compound; system; method; remark; result
SiH4 adsorbed on bare monoclinic WO3(001); coverage 0.92 per nm², intact; r2SCAN+rVV10; at best metastable, as a reacted form is lower in r2SCAN+rVV10; "d_min(H_ads-W_surf) 2.26 angstrom; largest change in Si–H bond distance upon adsorption 0.025 angstrom"
SiMe3(NEt2) adsorbed on W(110), with half a layer of O in threefold hollows (2×1); coverage 0.88 per nm², intact; r2SCAN+rVV10; -; "d_min(H_ads-W_surf) 2.29 angstrom; largest change in C–H bond distance upon adsorption 0.061 angstrom; largest change in C–N bond distance upon adsorption -0.037 angstrom; largest change in Si–N bond distance upon adsorption 0.029 angstrom"
atomic H adsorbed on bare tetragonal W2N(001), of the β-Mo2N type; coverage 0.68 per nm²; RPBE; the surface is metastable, as it has a lower form; d_min(H_ads-W_surf) 1.75 angstrom